Simulation summary

crystal & symmetry & method & remark & heat of formation [eV/atom] \\
\hline
hexagonal Y$_{3}$PtGa$_{3}$Si$_{2}$ & P$\bar{6}$2m, hexagonal & SevenNet-0 (machine-learned potential) & - & -0.8 \\
tetragonal ZnAl$_{2}$SnAs$_{4}$ & I$\bar{4}$2m, tetragonal & PET-OMAD-S (machine-learned potential) & - & -0.3 \\
monoclinic Cd$_{2}$Sn$_{2}$PSb$_{3}$ & C2, monoclinic & TM & - & 0.0 \\
tetragonal ZrNi$_{2}$B$_{2}$ & I4/mmm, tetragonal & r2SCAN+rVV10 & - & -0.7 \\
Sr2Mg2HfScPt4 & C222 & r2SCAN+rVV10 & doubtful: it includes the strain energy of another functional's geometry & -0.9 \\
TiRh2Zn & Fm-3m & DFT-r2SCAN & - & -0.9 \\
rhombohedral CdB$_{2}$SiO$_{6}$ & R$\bar{3}$, rhombohedral & SevenNet-0 (machine-learned potential) & - & -2.2 \\
Li3SbS3Te & R3m & DFT (LDA) & - & -0.7 \\
tetragonal HfZrGe$_{2}$As$_{2}$ & P4mm, tetragonal & vdW-DF-cx & - & -0.8 \\
triclinic Sn$_{4}$Ge$_{2}$Si$_{3}$C$_{3}$ & P1, triclinic & GAM & - & 0.7 \\
trigonal Ga$_{3}$BP$_{3}$Sb & P3m1, trigonal & DFT-PBEsol & - & 0.0 \\
tetragonal MgHg$_{2}$Te$_{3}$ & I$\bar{4}$m2, tetragonal & SOGGA & - & -0.3 \\
TlSbTeO6 & P312 & rev-vdW-DF2 & doubtful: it includes the strain energy of another functional's geometry & -1.2 \\
tetragonal CsLiOsO$_{4}$ & I$\bar{4}$, tetragonal & r2SCAN+D3(BJ) & - & -1.5 \\
cubic V$_{6}$IrAl & Pm$\bar{3}$, cubic & r2SCAN+SOC & - & -0.4 \\
Au2NiIn & I4/mmm & PET-OMat-S (machine-learned potential) & - & -0.1 \\